Relaxed structures from a DFT study of interstitial Au in B4C (Cm)

They can include metastable forms and reference structures, such as a clean host or a free molecule. Learned potentials proposed many of the starting structures, and made any amorphous part.

A periodic cell (AuB96C24, net moment 1 μB), relaxed in DD-RSH-CAM with forces of up to 0.14 eV/Å left:
121
Lattice="-4.8622 0 8.8409 -8.7521 -5.594 -0.0004 8.7521 -5.594 0.0004" pbc="T T T"
B -0.001 -11.141 0.004
B -4.334 -8.337 0.031
B -0.048 -5.561 0.013
B -4.405 -2.854 0.006
C -2.614 -2.882 0.001
B 5.83 -4.119 0.339
B 5.312 -7.113 0.447
B 0.889 -9.719 0.547
B 0.844 -6.996 0.536
B -3.479 -6.894 0.535
Au 4.038 -5.13 0.527
B -3.51 -4.243 0.545
B 0.826 -4.119 0.544
B 0.876 -1.395 0.534
B 3.803 -7.504 1.438
B -4.931 -7.391 1.438
B -1.985 -7.4 1.399
B 2.321 -6.472 1.383
B -6.37 -6.447 1.355
B -6.366 -4.674 1.366
B -2.01 -3.705 1.37
B -1.975 -1.902 1.351
B -0.561 -0.872 1.445
B -0.511 -10.228 1.49
B -1.867 -9.194 1.496
B -0.585 -6.45 1.465
B -0.606 -4.663 1.455
B 2.24 -4.546 1.506
B -4.95 -3.709 1.457
B 3.628 -3.467 1.641
B -3.362 -9.744 2.268
B 0.981 -9.735 2.298
B -7.804 -6.985 2.285
B 0.922 -6.988 2.301
B 5.339 -6.955 2.265
B -3.414 -6.903 2.298
B -3.439 -4.201 2.291
B 0.846 -4.124 2.336
B -2.536 -8.323 2.828
B -6.921 -5.568 2.81
B 1.767 -5.557 2.847
B -2.562 -2.776 2.806
B -8.71 -5.567 2.928
B -0.022 -5.57 2.925
B -4.354 -2.772 2.92
B -4.335 -8.335 2.958
C 1.082 -8.361 3.117
C 5.469 -5.555 3.086
C -3.313 -5.548 3.12
C 1.05 -2.747 3.136
B -0.26 -8.37 3.602
B -4.654 -5.56 3.591
B 4.122 -5.555 3.598
B -0.289 -2.742 3.617
C -1.604 -8.363 4.102
C -5.987 -5.563 4.099
C 2.772 -5.559 4.094
C -1.632 -2.772 4.102
B -2.425 -11.165 4.424
B -6.808 -8.365 4.439
B 1.956 -8.357 4.435
C -5.071 -8.345 4.426
C -9.448 -5.568 4.41
B -2.448 -5.564 4.421
C -0.745 -5.578 4.378
C -5.075 -2.767 4.409
B -1.592 -7.012 4.928
B -1.56 -9.728 4.957
B -5.939 -6.922 4.952
B 2.816 -6.919 4.972
B -5.931 -4.202 4.953
B 2.825 -4.2 4.969
B -1.57 -4.133 4.955
B -1.566 -1.413 4.961
B -0.075 -6.497 5.683
B -4.429 -9.26 5.785
B -4.439 -7.461 5.765
B -8.805 -6.472 5.776
B -3.032 -6.483 5.832
B -8.804 -4.673 5.773
B -0.056 -4.692 5.75
B -4.429 -3.662 5.769
B -4.439 -1.862 5.781
B -3.005 -10.255 5.859
B 1.37 -7.456 5.858
B -7.374 -7.449 5.86
B -3.013 -4.657 5.854
B -7.375 -3.675 5.861
B 1.378 -3.68 5.873
B -3.009 -0.883 5.865
B -1.542 -7.033 6.648
B -5.852 -9.788 6.722
B -1.494 -9.753 6.698
B -10.239 -6.997 6.709
B -5.849 -6.922 6.69
B 2.885 -6.906 6.734
B -5.857 -4.183 6.696
B -1.483 -4.157 6.695
B -0.623 -5.677 7.095
B -4.984 -8.349 7.223
B -9.367 -5.571 7.224
B -4.99 -2.757 7.221
B -6.762 -8.303 7.329
B -11.163 -5.57 7.341
B -2.457 -5.595 7.293
B -6.779 -2.783 7.339
C -1.371 -8.386 7.514
C -5.743 -5.555 7.517
C -1.337 -2.782 7.545
C 3.006 -5.552 7.55
B -2.714 -8.373 7.998
B -7.091 -5.548 7.976
B -2.696 -2.759 8.005
C 0.456 -6.133 8.097
B 1.656 -5.295 8.165
C -4.045 -8.351 8.525
C -8.417 -5.563 8.511
C -4.04 -2.763 8.515
C -7.468 -8.21 8.809
C -11.883 -5.556 8.833
C -3.235 -5.58 8.798

A periodic cell (AuB96C24, charge -1), relaxed in DD-RSH-CAM:
121
Lattice="-4.8622 0 8.8409 -8.7521 -5.594 -0.0004 8.7521 -5.594 0.0004" pbc="T T T"
B 4.36 -8.39 0.02
B 0.817 -9.72 0.52
B 0.821 -7.06 0.52
B 5.244 -6.965 0.53
B -3.457 -6.905 0.534
B 5.297 -4.282 0.535
B -3.505 -4.22 0.53
B 0.795 -4.183 0.496
B 0.795 -1.409 0.494
B -1.984 -9.296 1.344
B -1.985 -7.485 1.342
B -6.484 -6.296 1.326
B 2.272 -4.893 1.326
B -2.012 -3.692 1.327
B -2.013 -1.902 1.324
B -0.605 -10.261 1.419
B 2.301 -6.608 1.367
B -0.604 -6.517 1.421
B -0.618 -4.702 1.417
B -6.452 -4.582 1.364
B -0.619 -0.887 1.419
B 3.796 -7.491 1.457
B -4.956 -3.693 1.458
Au 2.858 -2.795 1.51
B -4.817 -6.692 1.618
B 3.936 -4.493 1.623
B 0.868 -9.734 2.283
B 0.869 -7.044 2.281
B 5.343 -6.949 2.294
B -3.406 -4.234 2.292
B 0.871 -4.22 2.278
B 0.871 -1.369 2.275
B -3.302 -9.892 2.355
B -3.305 -6.888 2.354
B -2.5 -8.391 2.785
B 1.736 -5.646 2.834
B -7.017 -5.538 2.833
B -2.559 -2.795 2.794
B -8.786 -5.569 2.923
B -0.033 -5.618 2.924
B -4.341 -2.796 2.915
B -4.241 -8.389 3.032
C 1.056 -8.389 3.114
B -4.655 -5.794 3.074
B 4.095 -5.397 3.074
C 1.05 -2.795 3.103
C 5.574 -5.637 3.155
C -3.177 -5.546 3.152
B -0.266 -8.391 3.624
B -0.289 -2.796 3.594
C -5.914 -5.605 3.981
C 2.837 -5.585 3.985
C -1.604 -8.392 4.117
C -1.621 -2.795 4.105
B -6.804 -8.39 4.428
C -5.043 -8.39 4.444
C -9.474 -5.588 4.429
C -0.72 -5.597 4.429
B -6.775 -2.799 4.4
C -5.057 -2.796 4.383
B -2.437 -5.567 4.471
B -2.438 -0.029 4.472
B -5.925 -6.928 4.904
B 2.861 -6.919 4.882
B -5.887 -4.27 4.88
B 2.83 -4.259 4.904
B -1.575 -9.755 4.972
B -1.571 -7.026 4.968
B -1.557 -4.155 4.977
B -1.553 -1.438 4.978
B -4.427 -1.898 5.748
B -4.443 -9.298 5.782
B -7.38 -7.475 5.835
B -4.442 -7.488 5.779
B 1.393 -7.474 5.816
B -8.804 -6.488 5.778
B -0.052 -6.499 5.772
B -8.806 -4.69 5.769
B -0.051 -4.703 5.776
B -7.36 -3.713 5.817
B -4.427 -3.7 5.751
B 1.373 -3.712 5.835
B -3.015 -10.282 5.876
B -3.013 -6.499 5.877
B -3.006 -4.678 5.882
B -3.006 -0.914 5.886
B -1.494 -9.759 6.711
B -5.883 -6.963 6.675
B -1.492 -7.021 6.709
B 2.891 -6.959 6.655
B -5.861 -4.23 6.653
B -1.486 -4.179 6.716
B 2.868 -4.225 6.675
B -1.483 -1.412 6.717
B -5.027 -8.39 7.205
B -9.367 -5.58 7.228
B -0.613 -5.604 7.227
B -5.017 -2.797 7.175
B -6.814 -8.392 7.312
B -11.173 -5.58 7.344
B -2.42 -5.608 7.344
B -6.796 -2.797 7.294
C -1.379 -8.39 7.545
C -5.739 -5.596 7.491
C 3.011 -5.592 7.493
C -1.349 -2.795 7.529
B -2.735 -2.795 7.918
B -2.736 -8.39 7.996
B -7.072 -5.57 7.99
B 1.681 -5.613 7.996
C -4.089 -8.39 8.483
C 0.347 -5.636 8.488
C -8.404 -5.549 8.487
C -4.079 -2.795 8.466
B -9.178 -8.396 8.782
C -7.553 -8.389 8.837
B -4.905 -5.618 8.824
C -3.189 -5.637 8.81
B 3.846 -5.57 8.823
C -11.943 -5.544 8.809
C -7.517 -2.794 8.806

A periodic cell (AuB96C24, charge -2, net moment 1 μB), relaxed in DD-RSH-CAM with forces of up to 0.34 eV/Å left:
121
Lattice="-4.8622 0 8.8409 -8.7521 -5.594 -0.0004 8.7521 -5.594 0.0004" pbc="T T T"
C -2.627 -8.405 0.022
B -0.05 -5.604 0.026
C 1.723 -5.613 0.008
B -4.302 -2.818 0.013
B 4.411 -2.844 0.051
B 0.934 -9.725 0.463
B 0.874 -7.038 0.546
B 5.312 -6.976 0.544
B -3.447 -4.273 0.529
B 0.905 -1.422 0.539
B -3.466 -6.988 0.57
B 5.282 -4.265 0.569
B 0.867 -4.173 0.567
B -0.506 -10.216 1.344
B -6.338 -6.494 1.344
B -6.308 -4.68 1.293
B -1.966 -9.289 1.372
B -1.976 -7.507 1.389
B 3.847 -7.493 1.436
B 2.379 -6.52 1.38
B 2.371 -4.716 1.38
B -4.882 -3.713 1.419
B -1.95 -3.721 1.368
B -1.935 -1.914 1.378
B -0.52 -0.876 1.41
B -4.925 -7.512 1.453
B -0.563 -6.52 1.468
B -0.556 -4.706 1.471
B 3.824 -3.745 1.477
B 1.073 -9.687 2.18
B 0.922 -7.06 2.337
B -7.741 -7.004 2.254
B -3.421 -6.996 2.308
B 5.359 -4.25 2.316
B -3.392 -4.246 2.276
B 0.927 -4.152 2.328
B -3.383 -1.403 2.287
B -8.618 -5.451 2.692
B -2.542 -8.402 2.839
B 1.819 -5.604 2.814
B -6.876 -5.548 2.752
B -2.511 -2.847 2.825
B -4.351 -8.411 2.936
B 0.034 -5.615 2.941
B -4.29 -2.801 2.892
C -3.276 -5.615 3.126
C 5.502 -5.644 3.132
C 0.986 -2.763 3.113
C 1.033 -8.437 3.157
B -4.622 -5.618 3.59
B 4.15 -5.587 3.587
B -0.34 -2.326 3.719
B -0.3 -8.946 3.785
C -1.65 -8.363 4.139
C -5.964 -5.571 4.091
C 2.805 -5.561 4.08
B -9.417 -5.075 4.119
C -1.667 -2.959 4.158
C -5.111 -8.378 4.413
C -9.35 -6.541 4.362
C -0.676 -5.642 4.429
B -6.702 -2.771 4.383
C -4.977 -2.764 4.373
B 1.886 -2.783 4.421
B -2.351 -0.086 4.441
B -2.417 -5.644 4.463
B 2.894 -6.917 4.936
B -5.757 -4.18 4.936
B 2.798 -4.213 4.947
B -1.758 -9.678 5.005
B -1.537 -7.052 4.959
B -5.974 -6.943 4.968
B -1.522 -4.261 4.955
B -1.8 -1.7 5.103
B -4.38 -1.876 5.749
B -4.479 -9.272 5.775
B -4.456 -7.48 5.779
B -0.017 -6.537 5.785
B -0.027 -4.75 5.793
B -4.274 -3.662 5.779
B -3.1 -10.27 5.949
B -7.404 -7.557 5.943
B 1.485 -7.431 5.86
B -8.926 -6.799 5.895
B -2.988 -6.531 5.89
B -2.931 -4.723 5.89
B 1.376 -3.738 5.879
B -6.97 -3.522 5.897
B -3.051 -0.896 5.912
Au -8.539 -4.607 6.022
B -1.465 -7.058 6.717
B -5.884 -6.932 6.724
B 2.981 -6.926 6.699
B -5.629 -4.186 6.708
B -1.447 -4.241 6.726
B 2.888 -4.204 6.706
B -1.596 -1.507 6.84
B -1.743 -9.796 6.852
B -5.005 -8.368 7.229
B -0.581 -5.645 7.245
B -4.848 -2.75 7.224
B -6.771 -8.404 7.373
B -11.285 -5.639 7.396
B -2.39 -5.636 7.367
B -6.608 -2.733 7.364
B -9.588 -5.719 7.474
C 3.07 -5.569 7.51
C -5.773 -5.535 7.533
C -1.313 -8.391 7.582
B -7.274 -5.441 7.626
C -1.336 -2.918 7.599
B -2.686 -8.451 7.921
B 1.724 -5.597 7.991
B -2.656 -2.849 8.085
C -4.016 -8.359 8.468
C 0.391 -5.616 8.524
C -8.436 -5.67 8.565
C -3.995 -2.789 8.559
B -4.84 -11.167 8.833
C -11.906 -5.601 8.832
C -7.418 -2.809 8.834

A periodic cell (AuB96C24, charge -3), relaxed in DD-RSH-CAM with forces of up to 0.32 eV/Å left:
121
Lattice="-4.8622 0 8.8409 -8.7521 -5.594 -0.0004 8.7521 -5.594 0.0004" pbc="T T T"
C -2.631 -8.408 0.026
B -0.063 -5.6 0.018
C 1.718 -5.61 0.006
B -4.297 -2.821 0.01
B 4.408 -2.851 0.066
B 0.947 -9.718 0.45
B 0.874 -7.035 0.538
B 5.315 -6.978 0.542
B -3.451 -4.282 0.531
B 0.902 -1.416 0.541
B -3.472 -6.986 0.582
B 5.283 -4.269 0.577
B 0.857 -4.168 0.565
B -0.497 -10.2 1.317
B -6.341 -6.493 1.349
B -6.305 -4.675 1.293
B -1.963 -9.287 1.37
B -1.98 -7.509 1.39
B 3.847 -7.49 1.434
B 2.373 -6.517 1.381
B 2.366 -4.712 1.382
B -4.88 -3.709 1.42
B -1.952 -3.716 1.365
B -1.933 -1.908 1.375
B -0.521 -0.86 1.401
B -4.925 -7.516 1.463
B -0.567 -6.519 1.463
B -0.561 -4.704 1.47
B 3.826 -3.75 1.49
B 1.075 -9.674 2.17
B 0.912 -7.06 2.338
B -7.754 -6.989 2.258
B -3.425 -7.001 2.314
B 5.367 -4.255 2.326
B -3.391 -4.241 2.278
B 0.917 -4.144 2.33
B -3.38 -1.402 2.285
B -6.884 -5.538 2.748
B -8.629 -5.414 2.664
B -2.534 -8.4 2.844
B 1.814 -5.599 2.813
B -2.508 -2.842 2.827
B -4.346 -8.414 2.943
B 0.028 -5.613 2.941
B -4.288 -2.795 2.891
C 5.511 -5.652 3.14
C -3.281 -5.613 3.13
C 0.974 -2.753 3.12
C 1.027 -8.435 3.161
B -4.629 -5.612 3.591
B 4.16 -5.584 3.592
B -0.343 -2.3 3.747
B -0.289 -8.97 3.859
C -1.651 -8.352 4.134
C -5.971 -5.563 4.089
C 2.811 -5.55 4.069
B -9.441 -5.086 4.056
C -1.669 -2.953 4.163
C -5.111 -8.375 4.414
C -9.362 -6.518 4.406
C -0.68 -5.638 4.43
C -4.978 -2.751 4.369
B 1.881 -2.783 4.427
B -6.697 -2.746 4.374
B -2.325 -0.104 4.446
B -2.42 -5.641 4.467
B 2.904 -6.903 4.929
B -5.777 -4.162 4.935
B 2.808 -4.211 4.945
B -1.702 -9.669 4.994
B -1.539 -7.052 4.961
B -5.985 -6.94 4.971
B -1.523 -4.256 4.958
B -1.78 -1.722 5.152
B -4.381 -1.865 5.746
B -4.465 -9.273 5.77
B -4.46 -7.479 5.776
B 1.489 -7.405 5.845
B -0.019 -6.532 5.78
B -0.031 -4.749 5.794
B -4.288 -3.657 5.781
B -3.069 -10.271 5.949
B -2.99 -6.531 5.892
B -2.937 -4.72 5.894
B 1.387 -3.755 5.879
B -7.015 -3.487 5.875
B -3.048 -0.889 5.924
B -7.426 -7.591 5.954
B -8.96 -6.853 5.958
Au -8.477 -4.722 5.963
B -1.46 -7.065 6.716
B -5.89 -6.931 6.722
B 2.978 -6.918 6.691
B -5.66 -4.173 6.698
B -1.451 -4.249 6.732
B 2.9 -4.208 6.701
B -1.689 -9.802 6.827
B -1.619 -1.548 6.865
B -5.002 -8.366 7.225
B -0.582 -5.65 7.244
B -4.864 -2.745 7.218
B -6.623 -2.725 7.347
B -6.768 -8.412 7.374
B -9.552 -5.749 7.442
B -11.244 -5.643 7.407
B -2.391 -5.642 7.366
C 3.079 -5.568 7.506
C -5.79 -5.53 7.525
C -1.299 -8.401 7.577
B -7.309 -5.453 7.601
C -1.356 -2.959 7.639
B -2.676 -8.485 7.89
B 1.732 -5.597 7.987
B -2.673 -2.843 8.097
C -4.001 -8.353 8.453
C 0.397 -5.616 8.522
C -8.434 -5.68 8.585
C -4.016 -2.783 8.559
B -4.826 -11.16 8.822
C -11.892 -5.595 8.83
C -7.42 -2.807 8.83

A periodic cell (AuB96C24, charge +4, net moment 1 μB), relaxed in DD-RSH-CAM with forces of up to 0.26 eV/Å left:
121
Lattice="-4.8622 0 8.8409 -8.7521 -5.594 -0.0004 8.7521 -5.594 0.0004" pbc="T T T"
B 0.883 -9.751 0.503
B 0.885 -7.051 0.505
B -3.493 -6.972 0.506
B 5.151 -6.925 0.507
B -3.599 -4.286 0.504
B 0.906 -4.175 0.507
B 5.262 -4.243 0.506
B 0.909 -1.442 0.5
B -1.991 -9.296 1.325
B -1.986 -7.515 1.322
B -6.335 -6.486 1.317
B 2.359 -6.501 1.314
B -6.396 -4.715 1.308
B 2.414 -4.723 1.322
B -2.113 -3.799 1.272
B -2.12 -1.835 1.268
B -0.554 -10.275 1.418
B -4.922 -7.504 1.422
B 3.746 -7.5 1.41
B -0.56 -6.523 1.422
B -0.564 -4.772 1.383
B -5.002 -3.709 1.413
B 3.829 -3.712 1.424
B -0.563 -0.829 1.378
B 0.955 -9.753 2.266
B -7.678 -7.015 2.306
B -3.416 -6.978 2.258
B 0.952 -7.043 2.266
B 5.232 -6.958 2.262
B -3.519 -4.257 2.259
B 1.064 -4.197 2.307
B 5.339 -4.237 2.257
Au -0.702 -2.784 2.523
B -2.532 -8.404 2.78
B -6.911 -5.573 2.802
B 1.841 -5.634 2.799
B -4.311 -8.405 2.895
B -8.706 -5.58 2.903
B 0.043 -5.624 2.901
B -4.49 -2.81 2.896
B -2.791 -2.811 2.919
C 1.091 -8.4 3.079
C -3.305 -5.618 3.082
C 5.447 -5.597 3.086
C 1.221 -2.806 3.164
B -0.255 -8.399 3.56
B -4.642 -5.599 3.565
B 4.108 -5.613 3.565
C -1.594 -8.402 4.07
C -5.977 -5.59 4.086
C 2.773 -5.622 4.085
C -1.932 -2.817 4.213
B -6.623 -8.404 4.41
C -4.977 -8.402 4.407
B 1.921 -8.404 4.422
C -9.471 -5.601 4.357
B -2.446 -5.625 4.4
C -0.72 -5.604 4.356
B 6.308 -5.593 4.402
C -5.126 -2.81 4.402
B 0.395 -2.792 4.762
B -1.555 -9.766 4.921
B -1.552 -7.04 4.919
B 2.803 -6.976 4.95
B -5.858 -6.926 4.946
B 2.889 -4.287 4.945
B -5.947 -4.237 4.949
B -1.642 -4.166 4.942
B -1.642 -1.464 4.946
B -8.869 -6.58 5.668
B -0.037 -6.48 5.723
B -8.789 -4.734 5.72
B -0.12 -4.639 5.668
B -2.982 -10.29 5.847
B -4.391 -9.312 5.767
B -7.298 -7.495 5.85
B -4.387 -7.501 5.767
B 1.36 -7.487 5.845
B -7.392 -3.723 5.846
B -4.449 -3.713 5.77
B 1.447 -3.706 5.849
B -4.448 -1.913 5.766
B -2.981 -6.518 5.85
B -3.037 -4.715 5.862
B -3.033 -0.907 5.865
B -5.817 -6.959 6.703
B -1.45 -7.015 6.666
B 2.875 -6.985 6.695
B 2.928 -4.252 6.7
B -10.206 -4.196 6.669
B -5.878 -4.227 6.694
B -1.516 -4.175 6.697
B -1.52 -1.442 6.697
B -4.974 -8.402 7.22
B -9.35 -5.645 7.189
B -0.595 -5.566 7.185
B -5.001 -2.809 7.218
B -6.754 -8.402 7.349
B -11.148 -5.601 7.318
B -2.4 -5.609 7.317
B -6.809 -2.81 7.325
C -1.338 -8.397 7.469
C -5.73 -5.602 7.512
C 3.021 -5.607 7.509
C -1.354 -2.809 7.505
B -2.686 -8.397 7.953
B -7.071 -5.578 8.006
B 1.679 -5.636 8.004
B -2.705 -2.811 7.972
C -4.022 -8.401 8.486
C -8.426 -5.621 8.48
C 0.324 -5.592 8.48
C -4.039 -2.809 8.501
C -7.502 -8.403 8.803
B -0.523 -8.405 8.807
C -11.871 -5.601 8.795
B -4.839 -5.612 8.809
C -3.118 -5.607 8.798
C -7.554 -2.814 8.805
B -0.482 -2.811 8.823
B -4.839 -0.004 8.804

A periodic cell (AuB96C24, charge -4, net moment 1 μB), relaxed in DD-RSH-CAM with forces of up to 0.31 eV/Å left:
121
Lattice="-4.8622 0 8.8409 -8.7521 -5.594 -0.0004 8.7521 -5.594 0.0004" pbc="T T T"
C -2.629 -8.403 0.029
B -0.075 -5.602 0.013
C 1.72 -5.614 0
B -4.302 -2.819 0.01
B 4.407 -2.839 0.057
B 0.945 -9.73 0.461
B 0.876 -7.04 0.536
B 5.311 -6.977 0.539
B -3.455 -4.278 0.533
B 0.901 -1.425 0.542
B -3.472 -6.978 0.58
B 5.28 -4.258 0.569
B 0.864 -4.173 0.553
B -0.503 -10.211 1.315
B -6.315 -4.682 1.308
B -1.965 -9.287 1.37
B -1.98 -7.509 1.39
B 3.849 -7.494 1.435
B -6.347 -6.495 1.351
B 2.374 -6.524 1.38
B 2.37 -4.72 1.373
B -4.885 -3.708 1.425
B -1.952 -3.714 1.361
B -1.936 -1.909 1.37
B -0.525 -0.872 1.402
B -4.926 -7.511 1.461
B -0.567 -6.521 1.459
B -0.558 -4.703 1.463
B 3.821 -3.737 1.478
B 1.056 -9.693 2.187
B 0.909 -7.071 2.339
B -7.758 -7.004 2.26
B -3.424 -7.001 2.316
B -3.39 -4.234 2.28
B 0.931 -4.155 2.317
B 5.351 -4.242 2.311
B -3.375 -1.397 2.28
B -8.677 -5.427 2.682
B -2.524 -8.402 2.845
B -6.901 -5.555 2.756
B 1.81 -5.606 2.81
B -2.495 -2.833 2.822
B -4.342 -8.413 2.944
B 0.029 -5.613 2.932
B -4.282 -2.791 2.892
C -3.283 -5.609 3.13
C 5.444 -5.633 3.1
C 1.015 -2.782 3.109
C 1.025 -8.444 3.166
B -4.632 -5.616 3.595
B 4.115 -5.56 3.581
B -0.267 -2.317 3.778
B -0.271 -9.036 3.886
C -1.636 -8.369 4.133
C -5.974 -5.573 4.095
C 2.783 -5.549 4.087
B -9.534 -5.159 4.055
C -1.642 -2.918 4.147
C -5.104 -8.382 4.425
C -0.676 -5.628 4.424
B -6.697 -2.75 4.373
C -4.976 -2.753 4.37
B 1.903 -2.79 4.431
B -2.476 -11.171 4.468
C -9.163 -6.569 4.481
B -2.411 -5.634 4.463
B 2.907 -6.907 4.933
B -5.784 -4.165 4.936
B -1.76 -9.674 5.009
B -1.527 -7.058 4.953
B -5.976 -6.95 4.982
B -1.523 -4.228 4.952
B 2.805 -4.212 4.96
B -1.745 -1.634 5.082
B -4.369 -1.874 5.746
B -4.474 -9.278 5.793
B -4.449 -7.485 5.787
B 1.496 -7.404 5.847
B -0.013 -6.524 5.775
B -0.03 -4.739 5.789
B -4.294 -3.663 5.779
B -3.109 -10.268 5.925
B -2.98 -6.53 5.888
Au -8.506 -4.707 5.929
B -2.935 -4.716 5.887
B 1.392 -3.752 5.891
B -7.027 -3.488 5.879
B -3.029 -0.902 5.899
B -7.393 -7.6 5.995
B -8.895 -6.853 6.004
B -1.451 -7.057 6.711
B -5.872 -6.942 6.733
B 2.986 -6.924 6.69
B -5.668 -4.178 6.698
B -1.448 -4.238 6.724
B 2.897 -4.213 6.717
B -1.706 -9.789 6.827
B -1.625 -1.524 6.851
B -4.987 -8.376 7.237
B -0.579 -5.64 7.237
B -4.865 -2.752 7.218
B -6.624 -2.728 7.346
B -6.747 -8.419 7.391
B -9.551 -5.734 7.444
B -11.246 -5.63 7.407
B -2.387 -5.638 7.358
C 3.08 -5.578 7.51
C -5.811 -5.536 7.52
C -1.301 -8.376 7.58
B -7.346 -5.442 7.569
C -1.346 -2.948 7.625
B -2.666 -8.523 7.905
B 1.732 -5.595 7.988
B -2.668 -2.796 8.051
C -3.992 -8.366 8.466
C 0.396 -5.61 8.518
C -8.44 -5.668 8.59
C -4.005 -2.789 8.55
B -4.825 -11.168 8.825
C -11.894 -5.604 8.833
C -7.424 -2.807 8.828

A periodic cell (AuB96C24, net moment 1 μB), relaxed in r2SCAN with forces of up to 0.26 eV/Å left:
121
Lattice="-4.8622 0 8.8409 -8.7521 -5.594 -0.0004 8.7521 -5.594 0.0004" pbc="T T T"
B 4.344 -8.336 0.009
B -0.001 -5.643 0.004
B 4.412 -2.851 0.032
B -0.052 -0.037 0.014
B -2.91 -7.061 0.336
B -3.437 -4.075 0.45
B 0.842 -9.787 0.537
B 0.89 -7.064 0.546
B 5.239 -6.946 0.544
Au -4.723 -6.075 0.535
B 5.274 -4.292 0.533
B 0.874 -4.199 0.536
B 0.83 -1.473 0.543
B -1.984 -9.384 1.4
B 2.388 -6.52 1.37
B -6.427 -4.722 1.381
B -0.56 -4.719 1.441
B 2.385 -4.746 1.353
B 3.823 -3.8 1.439
B -4.95 -3.68 1.444
B -1.972 -3.697 1.354
B -2.007 -1.893 1.367
B -0.586 -10.329 1.463
B -1.867 -7.585 1.494
B 3.801 -7.477 1.454
B -6.51 -6.654 1.518
B -0.511 -6.548 1.492
B -0.608 -0.929 1.457
B -5.136 -7.732 1.65
B -3.366 -7.036 2.268
B 0.981 -7.045 2.297
B 5.338 -4.285 2.298
B -7.832 -4.199 2.301
B -3.413 -4.23 2.264
B 0.947 -4.204 2.287
B 0.842 -1.469 2.336
B -3.44 -1.393 2.29
B -2.539 -8.458 2.826
B -6.988 -5.628 2.846
B 1.831 -5.619 2.809
B -2.561 -2.817 2.801
B -8.775 -5.617 2.921
B 0.042 -5.622 2.924
B -4.354 -2.821 2.915
B -4.333 -8.446 2.957
C 1.074 -8.421 3.121
C -3.289 -5.633 3.088
C 5.44 -5.64 3.122
C 1.047 -2.848 3.138
B -0.266 -8.41 3.605
B -4.633 -5.631 3.6
B 4.099 -5.626 3.595
B -0.289 -2.849 3.617
C -1.607 -8.417 4.107
C -5.98 -5.627 4.094
C 2.765 -5.622 4.099
C -1.63 -2.818 4.099
C -5.065 -8.436 4.426
C -9.492 -5.608 4.378
B -2.428 -5.617 4.426
C -0.696 -5.617 4.408
B -6.797 -2.834 4.435
C -5.071 -2.822 4.405
B 1.943 -2.827 4.44
B -2.448 -0.032 4.424
B -1.595 -9.769 4.931
B -1.56 -7.051 4.955
B -5.931 -6.989 4.97
B 2.82 -6.984 4.954
B -5.931 -4.269 4.971
B 2.817 -4.267 4.953
B -1.567 -4.18 4.962
B -1.567 -1.459 4.954
B -8.822 -4.699 5.684
B -3.032 -10.294 5.833
B -4.436 -9.326 5.77
B -4.425 -7.524 5.784
B -8.805 -6.504 5.753
B -0.049 -6.519 5.776
B -0.051 -4.719 5.775
B -4.433 -3.735 5.782
B -4.425 -1.933 5.766
B -7.373 -7.506 5.87
B 1.377 -7.511 5.858
B -3.005 -6.522 5.862
B -3.007 -4.71 5.864
B -7.381 -3.731 5.86
B 1.378 -3.736 5.863
B -3.014 -0.933 5.854
B -1.544 -9.749 6.649
B -5.854 -6.994 6.723
B -1.494 -7.027 6.696
B -5.862 -4.277 6.728
B 2.903 -4.265 6.689
B -1.49 -4.191 6.709
B -5.857 -1.411 6.697
B -1.486 -1.435 6.693
B -9.377 -5.515 7.093
B -4.984 -8.43 7.223
B -0.614 -5.613 7.222
B -4.988 -2.834 7.218
B -6.761 -8.48 7.324
B -11.212 -5.597 7.287
B -2.409 -5.618 7.338
B -6.777 -2.811 7.335
C -1.374 -8.395 7.515
C -5.74 -5.632 7.545
C 3.005 -5.631 7.517
C -1.344 -2.814 7.545
B -2.714 -8.408 7.999
B 1.661 -5.64 7.98
B -2.699 -2.834 8.007
C -8.304 -5.069 8.113
B -7.086 -5.892 8.163
C -4.043 -8.429 8.525
C 0.337 -5.624 8.51
C -4.04 -2.83 8.515
C -7.472 -8.566 8.803
C -11.991 -5.603 8.789
C -3.126 -5.63 8.832
C -7.473 -2.71 8.838
